* single Mn adatom on Ag(111) with both in-plane lattice constants reduced by 1.5%: transition-state theory on RPBE with r2SCAN+rVV10's prefactor (remark: not checked against measurements; only a scale, as the barrier is under 3 kT) rate per path of hopping in the easiest direction (25 °C) 3.5e+11 s⁻¹, rate per path of hopping in the easiest direction (100 °C) 4.8e+11 s⁻¹, rate per path of hopping in the easiest direction (250 °C) 6.7e+11 s⁻¹, rate per path of hopping in the easiest direction (400 °C) 8.1e+11 s⁻¹
* single Fe adatom on clean ZrN(100): transition-state theory on r2SCAN+rVV10 (remark: this method missed its lab check on barriers; the program warned about an electronic state) rate per path of hopping in the easiest direction (25 °C) 6.3e-05 s⁻¹, rate per path of hopping in the easiest direction (100 °C) 0.17 s⁻¹, rate per path of hopping in the easiest direction (250 °C) 1400 s⁻¹, rate per path of hopping in the easiest direction (400 °C) 200000 s⁻¹
* In/c-TaN(100) (single adatom, clean distorted surface): transition-state theory on RPBE with rev-vdW-DF2's prefactor (remark: the same calculation in r2SCAN+rVV10 missed its lab check on barriers; a soft, vacancy-free slab, unlike the real crystal) rate per path of hopping in the easiest direction (25 °C) 5.1e+07 s⁻¹, rate per path of hopping in the easiest direction (100 °C) 3.8e+08 s⁻¹, rate per path of hopping in the easiest direction (250 °C) 3.9e+09 s⁻¹, rate per path of hopping in the easiest direction (400 °C) 1.4e+10 s⁻¹
* isolated Al adatom on Al(111) with 0.25 ML of Zr substituted into the surface layer: transition-state theory on RPBE with r2SCAN+rVV10's prefactor (remark: not checked against measurements; the added element's arrangement is assumed) rate per path of hopping in the easiest direction (25 °C) 2.6e+09 s⁻¹, rate per path of hopping in the easiest direction (100 °C) 1.2e+10 s⁻¹, rate per path of hopping in the easiest direction (250 °C) 6.6e+10 s⁻¹, rate per path of hopping in the easiest direction (400 °C) 1.7e+11 s⁻¹
* single Au atom adsorbed on Pt(100): transition-state theory on PBEsol with r2SCAN+rVV10's prefactor (remark: the same calculation in r2SCAN+rVV10 missed its lab check on barriers) rate per path of hopping in the easiest direction (25 °C) 1.0 s⁻¹, rate per path of hopping in the easiest direction (100 °C) 300 s⁻¹, rate per path of hopping in the easiest direction (250 °C) 200000 s⁻¹, rate per path of hopping in the easiest direction (400 °C) 7.1e+06 s⁻¹
* isolated P adatom on a 1T-SnS$_2$ monolayer: transition-state theory on rev-vdW-DF2 with r2SCAN+rVV10's prefactor (remark: the same calculation in r2SCAN+rVV10 missed its lab check on barriers) rate per path of hopping in the easiest direction (25 °C) 15000 s⁻¹, rate per path of hopping in the easiest direction (100 °C) 890000 s⁻¹, rate per path of hopping in the easiest direction (250 °C) 9.5e+07 s⁻¹, rate per path of hopping in the easiest direction (400 °C) 1.3e+09 s⁻¹
* single Y atom adsorbed on Cu(111): transition-state theory on r2SCAN+rVV10 (remark: this method missed its lab check on barriers; only a scale, as the barrier is under 3 kT) rate per path of hopping in the easiest direction (25 °C) 7.3e+11 s⁻¹, rate per path of hopping in the easiest direction (100 °C) 8.3e+11 s⁻¹, rate per path of hopping in the easiest direction (250 °C) 9.7e+11 s⁻¹, rate per path of hopping in the easiest direction (400 °C) 1.1e+12 s⁻¹
* a single W adatom on Ru(0001) with Cr in a quarter of its top layer: transition-state theory on RPBE with PBEsol's prefactor (remark: not checked against measurements; the added element's arrangement is assumed) rate per path of hopping in the easiest direction (25 °C) 0.0043 s⁻¹, rate per path of hopping in the easiest direction (100 °C) 4.0 s⁻¹, rate per path of hopping in the easiest direction (250 °C) 9700 s⁻¹, rate per path of hopping in the easiest direction (400 °C) 730000 s⁻¹